First-principles data

Crystal, Space group, System, Method, Remark, "Distance from the K atom to its nearest neighbour, C (charge +1) [Å]", Displacement of the K atom from the lattice site (charge +1) [Å]
4H-SiC, P63mc, "K on Si's site, on the 2a site with 4 C neighbours at a mean 1.88 Å", r2SCAN, this charge state isn't settled, 2.34, 0.02